DFT results

Crystal  Symmetry  Case  Theory  Remark  Average volume per atom [Å³/atom]
GaHf2Sb3  P-4m2  under 3 GPa pressure  r2SCAN  -  22
AlAs5N3P3  P3m1  -  LDA  doubtful: it relaxed to a cell whose proportions differ from the given one's by over 8%  18